At the r2SCAN level, EuLi$_{2}$GeO$_{4}$ in I$\bar{4}$2m shows a cell volume per atom of 12 Å3/atom. At the r2SCAN+U+rVV10 level, Mo$_{2}$WCl$_{12}$ in P$\bar{3}$1m shows a hull distance of 0.0 meV per atom and a ρ$_{calc}$ of 3.56 g/cm^3. According to r2SCAN, CdLi$_{2}$Ge in Fm$\bar{3}$m has an elastic tensor component C$_{11}$ of 48.3 GPa, an elastic tensor component C$_{12}$ of 43.5 GPa and an elastic tensor component C$_{44}$ of 45.7 GPa. According to r2SCAN, Be$_{6}$Cu$_{6}$Ti in Immm has an unscreened Drude ħω_p of 3.99 eV, a lowest principal unscreened plasma frequency of 3.82 eV, an energy of the lowest-lying plasmon of 16.97 eV, a quasi-static Q$_{LSPR}$ (−ε$_{1}$/ε$_{2}$) at 633 nm of 0.54, an absorptance averaged over the solar spectrum in the opaque limit of 34 % and a visible transmittance T$_{vis}$ at a film thickness of 10 nm of 26 %. At the r2SCAN level, ZnRhRuY$_{2}$ in Imm2 shows an interband ε$_{2}$ at 0.5 eV of 45, an interband ε$_{2}$ at 0.75 eV of 60, an interband ε$_{2}$ at 1 eV of 33, an interband ε$_{2}$ at 1.25 eV of 25, an interband ε$_{2}$ at 1.5 eV of 24 and an interband ε$_{2}$ at 2 eV of 16. At the r2SCAN+U level, In2GaCrO6 in R3 shows a depth of the other spin channel's band edge below the valence band maximum of 1.00 eV and an opposite-spin CBM relative to the overall CBM of 0.09 eV. According to r2SCAN+U+rVV10, TlMnH2Cl8 in C2/m has a mean Bader effective charge Q$_{B}$ of Tl of 1.39 e, a mean Bader effective charge Q$_{B}$ of Mn of 1.61 e, a mean Bader effective charge Q$_{B}$ of H of 0.41 e and a mean Bader effective charge Q$_{B}$ of Cl of -0.48 e. According to r2SCAN, PdLa$_{2}$Si in Amm2 has a Pd–Si nearest-neighbor distance of 2.70 Å, a La–Si nearest-neighbor distance of 3.14 Å and a La–Pd nearest-neighbor distance of 3.15 Å.